Calculations on a (11-20)-oriented SrIn2SnO6 surface (R-3, No. 148) (film thickness 5.5 Å) with HSE06 yield an electron affinity χ of 3.74 eV.
With HSE06, we obtain for a neutral W vacancy in WRh5 (P-62m) (36-atom cell, W-rich) (remark: doubtful: it includes the strain energy of another functional's geometry) a defect formation energy of 3.96 eV.